PBEsol ΔSCF on r²SCAN+rVV10 geometries run on distorted cubic TaN(100) without adsorbates, surface Ta atom (bonded to 5 N, and to Ru of the adsorbate; level with the adsorbate-free surface's top heavy atom) beside intact adsorbed Ru(EtCp)2, coverage 0.65 per nm² (remark: its lab check passed, but had no case like this; the thin slab distorts; the surface is metastable, as it has a lower form; a lower magnetic state wasn't used; partly dissociated, with a bond stretched by over 18%; the slab is probably too thin, so it may be 0.4 eV off; a bond of the surface opens) finished: Ta 4f7/2 CLS relative to the substrate component = -0.19 eV